Simulation summary

tetragonal SnCs$_2$I$_2$Cl$_4$ (space group I4/mmm) | r2SCAN+rVV10 | field gradient Vzz (I): 59.0 ×10²¹ V/m² | field gradient's asymmetry (I): 0.00 | quadrupole coupling size (I): 981 MHz | highest NQR line (I): 294 MHz | field gradient Vzz (Cl): 15.7 ×10²¹ V/m² | field gradient's asymmetry (Cl): 0.11
hexagonal yttrium telluride Y$_8$Te (space group P$\bar{6}$2m) | DFT-r2SCAN | field gradient Vzz (Te): -15.4 ×10²¹ V/m² | field gradient's asymmetry (Te): 0.00
orthorhombic Y$_5$Pd$_2$Ga$_4$ intermetallic (space group Pbam) | DFT-r2SCAN | field gradient Vzz (Pd): 15.3 ×10²¹ V/m² | field gradient's asymmetry (Pd): 0.49 | quadrupole coupling size (Pd): 244 MHz | highest NQR line (Pd): 70.3 MHz
tetragonal BaLaGa intermetallic (space group P4/nmm) | DFT-r2SCAN | field gradient Vzz (Ba): 5.19 ×10²¹ V/m² | field gradient's asymmetry (Ba): 0.00 | quadrupole coupling size (Ba): 29.6 MHz | highest NQR line (Ba): 14.8 MHz | field gradient Vzz (La): -4.09 ×10²¹ V/m² | field gradient's asymmetry (La): 0.00
TaRu (space group Cmmm) | DFT-r2SCAN | field gradient Vzz (Ta): 1.09 ×10²¹ V/m² | field gradient's asymmetry (Ta): 0.95 | quadrupole coupling size (Ta): 83.8 MHz | highest NQR line (Ta): 16.2 MHz | field gradient Vzz (Ru): -1.76 ×10²¹ V/m² | field gradient's asymmetry (Ru): 0.26
La5PtAg2 (space group Pbam) | DFT-r2SCAN | field gradient Vzz (Ag): 8.55 ×10²¹ V/m² | field gradient's asymmetry (Ag): 0.34
Pu2RuPb (space group P4/mmm) | DFT-r2SCAN | field gradient Vzz (Ru): 5.08 ×10²¹ V/m² | field gradient's asymmetry (Ru): 0.81 | quadrupole coupling size (Ru): 56.5 MHz | highest NQR line (Ru): 15.4 MHz | field gradient Vzz (Pb): -46.4 ×10²¹ V/m² | field gradient's asymmetry (Pb): 0.06
monoclinic barium ytterbium iron oxide BaYbFe$_4$O$_7$ (space group P2$_1$) | r2SCAN+U | field gradient Vzz (Ba): -8.21 ×10²¹ V/m² | field gradient's asymmetry (Ba): 0.15 | quadrupole coupling size (Ba): 46.9 MHz | highest NQR line (Ba): 23.5 MHz
orthorhombic Ti$_4$NbRu$_3$ intermetallic (space group Pmmm) | DFT-r2SCAN | field gradient Vzz (Nb): -3.22 ×10²¹ V/m² | field gradient's asymmetry (Nb): 0.10 | quadrupole coupling size (Nb): 24.9 MHz | highest NQR line (Nb): 4.14 MHz
triclinic C$_{26}$H$_{32}$Cl$_4$N$_4$O$_2$Pt (space group P$\bar{1}$) | r2SCAN+rVV10 | field gradient Vzz (O): 15.8 ×10²¹ V/m² | field gradient's asymmetry (O): 0.16 | quadrupole coupling size (O): 9.77 MHz | highest NQR line (O): 2.92 MHz
orthorhombic MnPd$_2$Cu$_5$ intermetallic (space group Pbam) | DFT-r2SCAN | field gradient Vzz (Mn): 3.17 ×10²¹ V/m² | field gradient's asymmetry (Mn): 0.01 | quadrupole coupling size (Mn): 25.3 MHz | highest NQR line (Mn): 7.59 MHz | field gradient Vzz (Pd): -1.34 ×10²¹ V/m² | field gradient's asymmetry (Pd): 0.04
BaAg2GeSeS3 (space group P1) | r2SCAN+rVV10 | field gradient Vzz (Ba): -3.34 ×10²¹ V/m² | field gradient's asymmetry (Ba): 0.37 | quadrupole coupling size (Ba): 19.1 MHz | highest NQR line (Ba): 9.74 MHz | field gradient Vzz (Ge): 1.54 ×10²¹ V/m² | field gradient's asymmetry (Ge): 0.75
tetragonal PdGa$_8$ intermetallic (space group I4/mmm) | DFT-r2SCAN | field gradient Vzz (Pd): -7.71 ×10²¹ V/m² | field gradient's asymmetry (Pd): 0.00 | quadrupole coupling size (Pd): 123 MHz | highest NQR line (Pd): 36.9 MHz
Pt6Bi2P (space group C2/m) | DFT-r2SCAN | field gradient Vzz (Bi): -7.88 ×10²¹ V/m² | field gradient's asymmetry (Bi): 0.82 | quadrupole coupling size (Bi): 80.5 MHz | highest NQR line (Bi): 12.6 MHz | field gradient Vzz (P): -1.36 ×10²¹ V/m² | field gradient's asymmetry (P): 0.56
Y2Pt4In3Ge (space group P-4m2) | DFT-r2SCAN | field gradient Vzz (Y): 8.41 ×10²¹ V/m² | field gradient's asymmetry (Y): 0.19 | field gradient Vzz (Ge): -3.27 ×10²¹ V/m² | field gradient's asymmetry (Ge): 0.00 | quadrupole coupling size (Ge): 15.5 MHz | highest NQR line (Ge): 2.59 MHz
WCo2RuP4 (space group P-6m2) | DFT-r2SCAN | field gradient Vzz (W): -16.2 ×10²¹ V/m² | field gradient's asymmetry (W): 0.00 | field gradient Vzz (Co): -0.25 ×10²¹ V/m² | field gradient's asymmetry (Co): 0.00 | quadrupole coupling size (Co): 2.52 MHz | highest NQR line (Co): 0.539 MHz